{"compound": "NbIr7", "space_group": "Fm-3m", "system": "on the lattice of ZrIr7", "method": "DFT (LDA)", "calculated band gap Eg [eV]": 0.00}
{"compound": "CdHg2STe2", "space_group": "#156", "system": "lattice parameters set to MgHg2STe2 values", "method": "DFT-HSE06", "calculated band gap Eg [eV]": 0.19}